Computed values

At the r²SCAN level, a Ga atom (bonded to 4 O; 3.69 Å from the defect) at an O vacancy holding one H (charge +1; as H on metal; the missing O was bonded to 2 In and 1 Ga; nearest metals Ga at 1.9 Å, In at 2.1 Å, In at 2.5 Å, Ga at 3.5 Å and In at 3.5 Å) in a-InGaZnO4 model prepared by cooling at 270 K/ps (remark: not checked against measurements; a learned potential made the glass; without the cell's charged background, about 0.2 eV higher per unit of positive charge; with the core hole its sign may differ) shows an initial-state Ga 1s binding energy relative to the average for gallium in the defect-free film of 0.62 eV and an initial-state chemical shift of the Ga 1s XPS binding energy from the same atom's defect-free value of 0.02 eV.